Simulation summary

| Formula | Space group | Method | Computed Eg [eV] |
|---|---|---|---|
| Zn3Au4 | I4/mmm, no. 139 | DFT-PBEsol | 0.00 |
| Au3La3Sb2AsH3 | R3, no. 146 | WC | 0.26 |